Computed values

Compound  Space group  System  experiment  Theory  Remark  Result
cubic Y2O3  -  oxygen monovacancy, net spin 1 μB at charge +1 and 0 μB at charge 0  -  HISS  this method missed its lab check  (+1/0) level relative to the valence band maximum 4.82 eV; (+1/0) level's depth below the conduction band minimum 1.60 eV
gas-phase dissociation SiMe3(NC4H8) → SiMe3 + NC4H8  -  ligand: pyrrolidino  -  CCSD(T)//ωB97X-D3(BJ)  not checked against measurements  energy required to break the bond at T = 0 K 4.11 eV
corundum-type Ga2O3  -  boron substituting for gallium  -  G0W0@r²SCAN + r²SCAN relaxation energies  an unsure finite-size correction; the carriers may be the host's own; a charge may not be stable; the host's gap may be too narrow; the carriers probably lie mostly on the host's atoms; not converged with the cell's size; not checked against measurements  (+4/+3) level relative to the valence band maximum 0.52 eV
Ca-doped monoclinic HfO2 (P21/c) with Ca on 3.12% of cation sites and charge-compensating vacancies on 1.56% of O sites  -  clamped to the polar phase's (111) plane at -1% biaxial strain, in its own lowest orientation, one quasi-random Hf31CaO63 cell  -  DFT-PBEsol  not checked against measurements; the monoclinic phase is strongly distorted  energy difference from the polar Pca2_1 film, E − E_film(Pca2_1) 24.6 meV per formula unit
RuCpEt(CO)2 adsorbed on TiN(111), with a full layer of O in the places of the next N, and H on one O in three  -  coverage 1.08 per nm², intact  -  r²SCAN+rVV10  an idealized termination  net Bader charge of the adsorbate 0.04 e; change in surface work function due to the adsorbate -0.47 eV
P21/c ZrO2 with 12.5% of the cations replaced by Al and 12.5% by Nb  -  stress-free, one quasi-random Zr24Al4Nb4O64 cell  -  DFT-PBEsol  not checked against measurements  ε_∞ (mean) 5.35
gas-phase reaction AlH2(Me-amd) → AlH2(CH3NC(CH3)NCH2) + H  -  Me-amd: N,N'-dimethylacetamidinate  -  PBE0-D3(BJ)  not checked against measurements  heat of reaction, ΔH, at 298 K 349.8 kJ/mol; ΔS at 298 K and 1 bar 105 J/(mol K)
acetic acid adsorbed on bare Ru(0001)  -  coverage 0.99 per nm², intact  -  r²SCAN+rVV10  this method missed its lab check  binding energy to the surface (negative if bound) -1.11 eV
reaction Ni(tmeda)Cl* + AlH(CH3)2Cl* → NiH(tmeda)Cl* + Al(CH3)2Cl* on Al/Ni-terminated NiAl(110)  -  tmeda: tetramethylethylenediamine  -  r²SCAN+rVV10//rev-vdW-DF2  this method puts whole depositions too far uphill  energy change of the surface reaction, each species adsorbed on its own -0.99 eV
interstitial O in amorphous In-Ga oxide (In:Ga = 1:1)  -  at a site where it rests at charge 0 as a peroxide ion, with O bonded to Ga at 1.93 Å, and O bonded to Ga at 1.87 Å, Ga at 1.91 Å  -  DFT-HSE06  a learned potential made the glass; not checked against measurements, and a related check on crystals missed; the RPA puts such levels lower in energy; one site in one model  (0/−2) level's depth below the conduction band minimum 0.99 eV
amorphous indium-zinc oxide (5:1 In:Zn)  -  O atom (bonded to 3 In at 2.05 to 2.11 Å), defect-free, quenched sample 2  -  r²SCAN with semicore states  such values missed their lab check; a learned potential made the glass  C_Q(¹⁷O) 5.40 MHz
β-Ta2H  -  r2SCAN structure, axes a < b < c  -  r²SCAN + spin-orbit coupling + Boltzmann transport with a constant mean free path  the same calculation in r2SCAN missed its lab check  ordinary R_H at 295 K (H ∥ a, low-field limit, negative if electron-like) 2.94 ×10⁻¹⁰ m³/C; ordinary R_H at 295 K (H ∥ b, low-field limit, negative if electron-like) 1.53 ×10⁻¹⁰ m³/C; ordinary weak-field Hall coefficient at 295 K with the field along the c axis (negative for electron-like carriers) 1.04 ×10⁻¹⁰ m³/C; directionally averaged low-field Hall coefficient R_0 at T = 295 K 1.84 ×10⁻¹⁰ m³/C
antifluorite Ir2P  -  -  a = 5.54 Å (anti-fluorite, 298 K)  DFT-PBEsol  the lattice has imaginary phonons at 295 K in one or more functionals  a-axis lattice constant 5.5332 angstrom
initially bare amorphous HfO2, after adsorbing 7.5 HCl per nm²  -  removal of one surface atom as H2O(g), 1.20 nm² cell  -  rev-vdW-DF2//r²SCAN+rVV10  not checked against measurements; a rebuilt layer, which a real surface needn't reach; an upper bound; one patch of a glass that a learned potential made  energy cost of removal at the easiest site found, with any ligands abstracted from the surface 0.48 eV
the reaction HCl* → Cl* + H* on Mo(110) precovered with 8.9 Cl per nm²  -  1.12 nm² cell  -  RPBE//rev-vdW-DF2  the layer rearranges into a higher form than its reference, and a lower one may exist; the barrier may be too high, as the path starts above the reactants' lowest state  E_a,rev (from separately adsorbed products) 1.07 eV
chlorine-passivated silicon (001) surface with 2×1 periodicity  -  reaction GeH4(g) + Cl* → H* + GeH3Cl(g) (exchange with a surface group; the two bonds swap partners) at a surface Si atom, 2.36 nm² cell  -  ωB97M-V//r²SCAN+rVV10 with a CCSD(T) cluster correction  not checked against measurements  adsorption energy of the reactant before it reacts (negative values mean binding) -0.14 eV; ΔE_rxn from the separated reactants to the separated products 0.24 eV; pre-desorption reaction energy, from separated reactants to adsorbed products 0.11 eV; energy required to desorb the gaseous product 0.13 eV
the aqueous cleavage of the Zr-O bond of ZrF3-OZr(OH)3 (a cluster model of ZrO2) by F⁻  -  3 further explicit waters, etchant at 1 mol/L, a path on which the metal first binds the new group  -  LC-ωPBE-D3(BJ)/SMD//B3LYP-D4  this method missed its lab check; the metal has fewer neighbors than in many solids, so may react far more easily than its film; the metal may hold too few waters; ωB97M-V's barriers on metals are below measured ones; forms with a further bridge, which can be much lower, were left out  maximum Gibbs energy rise from the reactants or any minimum to a later transition state at 25 °C 69.9 kJ/mol; log10 k (Eyring, per bond, k in s⁻¹, 25 °C, 1 M etchant) 0.5
Hf  P63/mmc, no. 194  slip by 1/3[1-100] on (0001)  -  PBEsol on r²SCAN geometries  not checked against measurements  unstable stacking fault energy γ_usf with relaxation only normal to the slip plane 437 mJ/m²; generalized stacking fault energy (GSFE) at the end of the slip path, relaxed only normal to the fault plane 326 mJ/m²
amorphous indium-gallium oxide (3:1 In:Ga)  -  In atom (bonded to 5 O; 3.66 Å from the defect) at an O vacancy holding one H (charge -1; as H on metal; the missing O was bonded to 1 In and 2 Ga; nearest metals Ga at 1.8 Å, In at 2.0 Å, Ga at 2.7 Å, Ga at 3.0 Å and Ga at 3.5 Å)  -  HSE06 on r²SCAN geometries  such values missed their lab check, which had only other elements; a learned potential made the glass; it may ionize in a larger cell; metals trap two of the electrons, and in HSE06 such forms are almost never as stable as charge +1  ¹¹⁵In nuclear quadrupole coupling constant (C_Q) 236 MHz
ClF3⁻ formation by electron attachment to gas-phase ClF4 with loss of a neutral fluorine atom  -  -  -  ωB97M-V//ωB97X-D3(BJ)  not checked against measurements  thermochemical threshold E_th(0 K) -2.95 eV
bare CoSi2(111), ending in a Si-Co-Si trilayer  -  C atom (bonded to 3 H and N; one of 6 alike) of intact adsorbed SiH(NMe2)3, coverage 0.91 per nm²  -  r²SCAN on r²SCAN+rVV10 geometries  at best metastable, as a reacted form is lower  ground-state partial charge on C from Bader analysis 0.24 e; initial-state C 1s CLS range over like atoms (max − min) 0.45 eV
Tl interstitial in a-InGaZnO4  -  mean over cells' lowest sites  -  r²SCAN+rVV10 on r²SCAN geometries  not checked against measurements; a learned potential made the glass; charge or spin leaves the guest in some cells; a charge between them is left out, as it didn't stay on the guest  (+3/+1) level relative to the valence band maximum 0.54 eV
dried amorphous SiO2, with strained, exposed Si and 1.4 free OH per nm²  -  reaction PH2(tBu) → C4H10P* + H* (by P-H scission, with the H going to the surface's O, opening one of the surface's Si-O bonds; PH2(tBu) = (tert-butyl)phosphine), 1.45 nm² cell, gas at 10 Pa  -  transition-state theory on r²SCAN+rVV10  this method missed its lab check on sticking probabilities; one patch of a glass that a learned potential made; the slab has a lower form  Arrhenius activation energy of the reaction from the adsorbed state at 250 °C 0.93 eV; log10 of the forward prefactor in s⁻¹ at 250 °C, with the adsorbed state as the initial state 13.1; log10 k_fwd (k_fwd in s⁻¹, adsorbed reactant) at 250 °C 4.1; lg(k_rev/s⁻¹), T = 250 °C 3.4; log10 of the forward rate per site in s⁻¹ at 250 °C, ignoring the reverse reaction 2.0
wurtzite GaN  P63mc, no. 186  fluorine substituting for nitrogen paired with a gallium monovacancy, charge +2, spin 3/2, about Cs symmetry, nucleus: Ga with 4 N at 1.93 to 1.95 Å, 1.94 Å from the atom with the most spin, mean of 2 alike  -  DD-PBE0 on HSE06 geometries  a state with opposed spins is lower; the ground state is unsure; the isotropic part lacks core polarization  A_iso(⁶⁹Ga) -32.6 MHz; dipolar hyperfine coupling T(⁶⁹Ga) (A∥ = A_iso + 2T) -0.40 MHz
intermediate in the aqueous cleavage of the Si-O bond of Si(OSi(OH)3)(OH)2-OSi(OH)3 (a cluster model of SiO2) by OH⁻  -  3 further explicit waters, etchant at 1 mol/L, associative path; at this point: adduct  -  B3LYP-D4/C-PCM  -  r(Si–O_leaving) 1.693 angstrom
F on O's site in amorphous InGaZnO4 (cooled at 3 K/ps)  -  at an O site originally bonded to Ga at 1.88 Å, Zn at 2.02 Å, Zn at 2.10 Å, In at 2.29 Å  -  HSE06 (relaxed in HSE06)  a learned potential made the glass; not checked against measurements; one site in one model  reaction energy for filling the oxygen vacancy with ½F2 (charge state 0 → +1, Fermi level at the CBM, negative if favorable) -4.68 eV; reaction energy for filling the oxygen vacancy with ½F2 (charge state +2 → +1, Fermi level at the CBM, negative if favorable) -4.36 eV
the gas-phase dissociation RuCpCl(CO) → RuCpCl + CO  -  -  -  B2GP-PLYP-D3(BJ)//ωB97X-D3(BJ)  not checked against measurements  energy required to break the bond at T = 0 K 1.64 eV
the gas-phase dissociative electron attachment e⁻ + TaCl3(OH) → TaCl2(OH)⁻ + Cl  -  -  -  B2GP-PLYP-D3(BJ)//ωB97X-D3(BJ)  not checked against measurements  thermochemical threshold E_th(0 K) 3.34 eV
Al-doped antipolar orthorhombic Pbca Hf0.5Zr0.5O2 with 6.25% Al on the cation sites and 1.56% charge-compensating O vacancies on the O sites  -  clamped to the polar phase's (001) plane at +2% biaxial strain, in its own lowest orientation, one quasi-random Hf15Zr15Al2O63 cell  -  r²SCAN+rVV10  not checked against measurements  energy difference from the polar Pca2_1 film, E − E_film(Pca2_1) -1.7 meV per formula unit
SiO2/Si0.75Ge0.25(001) system with the in-plane lattice parameter fixed to that of Si  -  O atom (bonded to 2 Si at 1.62 Å with an angle of 148°; 2.4 Å from the defect's centre; 5.5 Å into the amorphous SiO2 from the interface) at an O vacancy (charge 0; 4.5 Å into the amorphous SiO2 from the interface) in a stack  -  HSE06 ΔSCF  atoms' shifts narrowly missed their lab check; one small model of the interface; the alloy is an ordered stand-in  O 1s CLS vs. mean BE inside defect-free a-SiO2 -0.21 eV
ethylenediamine-mediated aqueous Si–N bond hydrolysis in the SiF3-N(SiH3)2 cluster model of SiN_x  -  3 further explicit waters, etchant at 1 mol/L, associative path  -  ωB97M-V/C-PCM//B3LYP-D4  this method missed its lab check; no saddle was found, so a constrained structure stands in for it  Gibbs free energy change at 25 °C from the separated reactants to transition state 1 (Si-O bond-forming step) 29.6 kJ/mol
LiRhIn2  Fm-3m, no. 225  -  -  LAK  not checked against measurements  ballistic conductance per unit area across the (001) plane 0.796 ×10¹⁵ S/m²; ballistic conductance per unit area across the (110) plane 0.771 ×10¹⁵ S/m²; ballistic conductance per unit area across the (111) plane 0.801 ×10¹⁵ S/m²; mean ballistic G/A, averaged over all planes 0.789 ×10¹⁵ S/m²